MoNi4 (I4/m), +3% biaxial strain in the (001) plane, other dimensions held
functional: HSE06
lowest Γ-point phonon frequency excluding acoustic modes (imaginary reported as negative): 157.5 cm^-1

intermetallic PtTiCuAl₃ (No. 25)
functional: HSE06
N(E) within ~0.2 eV of E_F: 0.340 states/eV per atom